formula, symmetry, system, method, remark, result
monoclinic Ag₃As₁₁, Cm, -, r2SCAN meta-GGA, -, hole mass (harmonic mean over directions) 0.419 m_e
monoclinic Li₂SiSe₂S, Cc, -, DFT-LDA, doubtful: it includes the strain energy of another functional's geometry, energy of mixing from Li2SiSe3 and Li2SiS3 in the Cc structure -2.744 meV/atom
orthorhombic MgCdS₂, Pmmn, -, r2SCAN meta-GGA, without LO-TO splitting, top optical phonon 291 cm⁻¹
triclinic Mg₄Cd₂Te₅Se, P1, -, PBEsol+D3, doubtful: it includes the strain energy of another functional's geometry, energy of formation -0.68 eV per atom
monoclinic Ge₄I₅Br₃, Cm, -, r²SCAN+rVV10, -, mean distance from I to its 3 nearest neighbours 2.994 Å; mean distance from Br to its 3 nearest neighbours 2.840 Å
Ca2MnO3, Immm, -, BEEF-vdW, -, largest spin moment on one atom 4.451 μB
trigonal Al₃NPAs, P3m1, at 16 GPa, HSE06 hybrid DFT, -, calculated smallest direct gap 0.263 eV
monoclinic Cs₂K₃NaH₄F₂, C2, -, r²SCAN+D4, without LO-TO splitting, top optical phonon 902 cm⁻¹
cubic RbKNaSb, F4̄3m, -, MACE-MPA-0 (machine-learned potential), -, energy of formation -0.38 eV per atom
hexagonal NaBrF₂, P6₃/mmc, uniaxial strain ε = -1.5% along [0001], r2SCAN meta-GGA, -, "energy relative to the unstrained cell 0.710 meV/atom; uniaxial stress, positive in tension -0.821 GPa"
hexagonal La₂CSe, P6₃/mmc, -, HSE12s, -, volume 24.9 Å³ per atom
hexagonal ZnWN₂, P6₃/mmc, "(101̄0)-plane biaxial strain: -2.25%, cell clamped out of plane", SevenNet-l3i5 (machine-learned potential), -, "energy relative to the unstrained cell 22.15 meV/atom; mean in-plane stress, positive in tension -16.62 GPa"